Simulation summary

According to r2SCAN, the 197Au nuclear gamma resonance (NGR) spectrum of AuAgBa5 (P21/m, monoclinic) has a ΔEQ(Au) of -1.75 mm/s, a principal EFG component Vzz at the Au site of -16.4 ×10²¹ V/m² and an Au-site field-gradient asymmetry parameter of 0.14.
According to r2SCAN+rVV10, the 197Au nuclear gamma resonance (NGR) spectrum of NpAuKS3 (Cmcm, orthorhombic) has a ΔEQ(Au) of -2.14 mm/s, a principal EFG component Vzz at the Au site of -20.0 ×10²¹ V/m² and an Au-site field-gradient asymmetry parameter of 0.26.